| crystal | case | theory | remark | result |
|---|---|---|---|---|
| α-cristobalite SiO2(101) with 4.9 F per nm² | etch step (*O)SiF3 + Cl(g) → *O• + SiClF3(g) (Cl• breaking the last Si-O back bond, from the Si side; once the site has reacted with 2 HF), 1.63 nm² cell | transition-state theory on HSE06-D3(BJ)//r²SCAN+rVV10 with a CCSD(T) cluster correction | this method missed its lab check on barriers; semilocal DFT tends to lower or remove radicals' barriers; without the halogen atom's spin-orbit coupling | lg(r/s⁻¹) per free surface site at 25 °C, starting from the gas at a pressure of 1 Torr -27.6; lg(r/s⁻¹) per free surface site at 250 °C, starting from the gas at a pressure of 1 Torr -14.0; lg(r/s⁻¹) per free surface site at 600 °C, starting from the gas at a pressure of 1 Torr -6.7 |
| dimerized Si(100)-(2×1) with one terminal Si-Cl bond per dimer atom | etch step (*Si)2(*SiCl)SiCl + HCl(g) → (*Si)2SiCl2 + *SiHCl (HCl breaking the Si-Si dimer bond; doped with As; As in place of a subsurface Si, two bonds from the site), 1.18 nm² slab model | transition-state theory on rev-vdW-DF2//r²SCAN+rVV10 | r2SCAN+rVV10 missed its lab check on barriers; a lower path may exist; a state is metallic, and so sensitive to the k-mesh; for very heavy doping, and the dopant's effect is uncertain by about 0.1 eV | log10 of the rate of passage through the TS in s⁻¹ per free site from the gas-phase reactant at 1 Torr and 25 °C -20.5; log10 of the rate of passage through the TS in s⁻¹ per free site from the gas-phase reactant at 1 Torr and 250 °C -10.5; log10 of the rate of passage through the TS in s⁻¹ per free site from the gas-phase reactant at 1 Torr and 600 °C -5.1; log₁₀ of the surface reaction rate constant k (s⁻¹) from the adsorbed state at 25 °C -14.4 |
| ZrF4 (β polymorph), (-111) surface | ligand transfer F* + GaCl3 → Cl* + GaFCl2, which hands Cl to a top Zr atom (originally bonded to 6 F), A = 1.80 nm² per surface cell | transition-state theory on ωB97M-V//r²SCAN+rVV10 | r2SCAN+rVV10 missed its lab check on barriers; a higher saddle may lie on the way; a lower path may exist; the barrier may be largely the molecule's release from another site; the products lie above the transition state | lg(r/s⁻¹) per free surface site at 250 °C, starting from the gas at a pressure of 1 Torr 3.8; lg(r/s⁻¹) per free surface site at 350 °C, starting from the gas at a pressure of 1 Torr 3.2; log10 k (k in s⁻¹) at 150 °C, starting from the adsorbed state 4.2; log10 k (k in s⁻¹) at 250 °C, starting from the adsorbed state 5.7; log10 k (k in s⁻¹) at 350 °C, starting from the adsorbed state 6.7 |
| bare bixbyite-type Y2O3(111) | ligand transfer O* + SO2Cl2 → O-SO2Cl* + Cl*, which hands Cl to a top Y atom (originally bonded to 5 O), A = 1.94 nm² per surface cell | transition-state theory on rev-vdW-DF2//r²SCAN+rVV10 | not checked against measurements; a barrierless path may exist; a higher saddle may lie on the way; the saddle covers only a later part of the step | lg(r/s⁻¹) per free surface site at 350 °C, starting from the gas at a pressure of 1 Torr 4.6; log10 k (k in s⁻¹) at 150 °C, starting from the adsorbed state 9.4; log10 k (k in s⁻¹) at 250 °C, starting from the adsorbed state 10.1; log10 k (k in s⁻¹) at 350 °C, starting from the adsorbed state 10.6 |
| clean (110) surface of GaAs | reaction H2O → OH* + H* (dissociative adsorption), lateral cell area of 1.35 nm² | transition-state theory on HSE06-D3(BJ)//r²SCAN+rVV10 | r2SCAN+rVV10 missed its lab check on barriers | log rate (base 10, s⁻¹ per free site) with the gas at 1 Torr as the initial state, at 200 °C -4.2; log rate (base 10, s⁻¹ per free site) with the gas at 1 Torr as the initial state, at 300 °C -3.0; log rate (base 10, s⁻¹ per free site) with the gas at 1 Torr as the initial state, at 400 °C -2.2; log10 k (s⁻¹) for barrier crossing from the adsorbed state, 100 °C -6.8; log10 k (s⁻¹) for barrier crossing from the adsorbed state, 200 °C -2.6; log10 k (s⁻¹) for barrier crossing from the adsorbed state, 300 °C 0.1 |
| bare Al(111) | reaction SiH2Cl2 → SiH2Cl* + Cl* (dissociative adsorption), 1.10 nm² cell | transition-state theory on RPBE//r²SCAN+rVV10 | r2SCAN+rVV10 missed its lab check on barriers; a higher saddle may lie on the way; a lower path may exist | log rate (base 10, s⁻¹ per free site) with the gas at 1 Torr as the initial state, at 100 °C -11.5; log rate (base 10, s⁻¹ per free site) with the gas at 1 Torr as the initial state, at 200 °C -8.7; log rate (base 10, s⁻¹ per free site) with the gas at 1 Torr as the initial state, at 300 °C -6.8; log rate (base 10, s⁻¹ per free site) with the gas at 1 Torr as the initial state, at 400 °C -5.5 |
| fluorinated monoclinic HfO2(-111), with 18.3 F per nm² | ligand transfer F* + Htfac → tfac* + HF (tfac = trifluoroacetylacetonate), which hands tfac to a top Hf atom (originally bonded to 5 F and 3 O), 1.31 nm² cell | transition-state theory on r²SCAN+rVV10 | this method missed its lab check on barriers; the barrier may be largely the molecule's release from another site; the starting site has a lower form; the surface is metastable, as it has a lower form | lg(r/s⁻¹) per free surface site at 150 °C, starting from the gas at a pressure of 1 Torr -7.2; lg(r/s⁻¹) per free surface site at 250 °C, starting from the gas at a pressure of 1 Torr -5.9; lg(r/s⁻¹) per free surface site at 350 °C, starting from the gas at a pressure of 1 Torr -5.0; log10 k (k in s⁻¹) at 150 °C, starting from the adsorbed state -6.2; log10 k (k in s⁻¹) at 250 °C, starting from the adsorbed state -2.6; log10 k (k in s⁻¹) at 350 °C, starting from the adsorbed state -0.1 |
| H-passivated InP(001) with a 2×2 reconstruction | reaction Zn(CH3)2(g) + H* → ZnCH3* + CH4(g) (exchange with a surface group; the molecule's C atom bonds to the surface group's H atom, and the rest of the molecule stays on the surface) at a surface P atom, a single H on every dimer, surface cell of 1.39 nm² | transition-state theory on HSE06-D3(BJ)//r²SCAN+rVV10 | not checked against measurements | log rate (base 10, s⁻¹ per free site) with the gas at 1 Torr as the initial state, at 400 °C -0.5; log rate (base 10, s⁻¹ per free site) with the gas at 1 Torr as the initial state, at 550 °C 0.0; log rate (base 10, s⁻¹ per free site) with the gas at 1 Torr as the initial state, at 700 °C 0.4; log10 k (s⁻¹) for barrier crossing from the adsorbed state, 400 °C 5.4; log10 k (s⁻¹) for barrier crossing from the adsorbed state, 550 °C 6.7; log10 k (s⁻¹) for barrier crossing from the adsorbed state, 700 °C 7.6 |